Task: estimate the PBEsol ΔSCF on r2SCAN+rVV10 geometries result for a surface Pd atom (bonded to 9 Pd, and to W of the adsorbate; 0.1 Å below the adsorbate-free surface's top heavy atom) beside reacted W(CO)6 (split into C5O5W (on Pd) and CO (on Pd)) on bare Pd(111) surface (coverage 0.95 per nm²) (remark: its lab check passed, but had no case like this; other products may be lower).
Answer: core-level Pd 3d5/2 binding energy (from the Fermi level, calibrated to one measured line) 335.49 eV and core-level Pd 3d5/2 binding-energy shift (relative to the substrate's own line) 0.41 eV